surface reaction AlF(ads) → Al(ads) + F(ads) on Mo(321)
functional: RPBE//rev-vdW-DF2
remark: this method puts whole depositions too far uphill
ΔE_rxn (species adsorbed separately): -0.07 eV

reaction H2* → 2 H* on Ru(0001) precovered with 2.9 tmm per nm², 1.02 nm² cell, tmm: trimethylenemethane
functional: r2SCAN+rVV10//rev-vdW-DF2
remark: not checked against measurements; an adsorbed state may be short-lived
ΔE_rxn (species adsorbed separately): -0.62 eV

amorphous SiO2 at a coverage of 4.1 OH/nm² after conversion of one O-H* site to O-Ru(CO)3(tmm·H)* by Ru(tmm)(CO)3 with no gaseous byproduct, reaction Ru(CO)3(tmm·H)* + H2 → Ru(CO)2(tmm·H)(H2)* + CO, cell footprint 1.45 nm²
functional: HSE06-D3(BJ)//r2SCAN+rVV10
remark: not checked against measurements; one patch of a glass that a learned potential made; the slab has a lower form
reaction energy from the separated reactants to the adsorbed products: 0.76 eV
reaction energy to the fully separated products, referenced to the separated reactants: 0.95 eV
desorption energy of the gaseous by-product: 0.19 eV